r²SCAN with HSE06 band edges gives Na replacing Sr in barite-type SrSO4 (in the growth that favours it most) a formation energy (charge 0, Fermi level at VBM) of 2.69 eV and a formation energy (charge -1, Fermi level at VBM) of 2.83 eV. r²SCAN with HSE06 band edges predicts that N replacing Te in ordered ZnTe0.5S0.5 (space group #8) (site 2a at 0.43 0 0.79, in the growth that favours it most) has a formation energy (charge 0, Fermi level at VBM) of 2.63 eV and a formation energy (charge -1, Fermi level at VBM) of 2.67 eV. r²SCAN with HSE06 band edges predicts that the Bi vacancy in bismuth copper palladium selenide BiCuPdSe3 (space group #19) (in the growth that favours it most) has a formation energy (charge 0, Fermi level at VBM) of 1.73 eV and a formation energy (charge -3, Fermi level at VBM) of 3.49 eV. r²SCAN with HSE06 band edges gives interstitial Zr in BaZrF6 (space group Cmme) (in the growth that favours it most) (remark: further charges may be stable) a formation energy (charge +4, Fermi level at VBM) of -21.67 eV, a formation energy (charge +3, Fermi level at VBM) of -16.67 eV, a formation energy (charge +2, Fermi level at VBM) of -10.08 eV, a formation energy (charge +1, Fermi level at VBM) of -3.38 eV and a formation energy (charge 0, Fermi level at VBM) of 4.11 eV. r²SCAN with HSE06 band edges gives F replacing S in ordered Cd0.5Zn0.5S (space group #33) (site 4a at 0.07 0.61 0.64, in the growth that favours it most) a formation energy (charge +1, Fermi level at VBM) of -0.74 eV and a formation energy (charge -1, Fermi level at VBM) of 3.60 eV. r²SCAN with HSE06 band edges gives As replacing P in ruthenium phosphide RuP3 (space group #2) (site 2i at 0.33 0.08 0.32, in the growth that favours it most) a formation energy (charge 0, Fermi level at VBM) of 0.05 eV and a formation energy (charge -2, Fermi level at VBM) of 4.02 eV. r²SCAN with HSE06 band edges predicts that Mg vacancy in MgGa4O7 (space group C2/c) (in the growth that favours it most) (remark: further charges may be stable) has a formation energy (charge -2, Fermi level at VBM) of 9.00 eV. r²SCAN with HSE06 band edges gives interstitial H in Si2ON2 (space group Cmc21) (in the growth that favours it most) a formation energy (charge +1, Fermi level at VBM) of -1.12 eV, a formation energy (charge 0, Fermi level at VBM) of 3.14 eV and a formation energy (charge -1, Fermi level at VBM) of 6.60 eV. r²SCAN+rVV10 with HSE06 band edges gives N replacing Se in 2H-WSe2 (space group #194) (in the growth that favours it most) a formation energy (charge 0, Fermi level at VBM) of 1.45 eV and a formation energy (charge -1, Fermi level at VBM) of 1.74 eV. r²SCAN with HSE06 band edges gives Si replacing As in AgSnO(AsO4) (space group #15) (in equilibrium with the phases into which the crystal would decompose) (remark: further charges may be stable) a formation energy (charge 0, Fermi level at VBM) of 1.15 eV and a formation energy (charge -1, Fermi level at VBM) of 2.29 eV. r²SCAN with HSE06 band edges predicts that Er on Ag's site in delafossite AgRhO2 (space group R-3m) (in the growth that favours it most) (remark: further charges may be stable) has a formation energy (charge +2, Fermi level at VBM) of 3.04 eV and a formation energy (charge +1, Fermi level at VBM) of 4.86 eV. r²SCAN with HSE06 band edges predicts that K on Ba's site in Ba2InSbO6 (space group Fm-3m) (in the growth that favours it most) (remark: further charges may be stable) has a formation energy (charge +1, Fermi level at VBM) of 2.04 eV, a formation energy (charge 0, Fermi level at VBM) of 1.66 eV and a formation energy (charge -1, Fermi level at VBM) of 2.24 eV.